Simulation summary

We ran hybrid DFT (HSE06) on Cd1 Hg2 Te3 (space group Cc) (remark: doubtful: it includes the strain energy of another functional's geometry) and found that its heat of formation is -0.39 eV atom⁻¹.

We ran rev-vdW-DF2 on a neutral missing Au atom (10-fold site) in Al2 Au4 Ca1 Sc1 (space group R-3m) (32-atom cell) and found that its density of electronic states g(E) within roughly 0.4 eV on either side of the Fermi level is 0.426 states/eV per atom.